DFT results

Calculations on an isolated pair of neutral Lu and Hg atoms (lowest electronic state found, classical scattering by the repulsive part of the potential, by centre-of-mass energy) with scalar-relativistic ωB97M-V (remark: not checked against measurements) yield a momentum transfer cross-section σ_mt at a collision energy of 100 eV of 5.62 Å², a momentum transfer cross-section σ_mt at a collision energy of 300 eV of 3.67 Å², a momentum transfer cross-section σ_mt at a collision energy of 1000 eV of 2.19 Å² and a momentum transfer cross-section σ_mt at a collision energy of 3000 eV of 1.29 Å².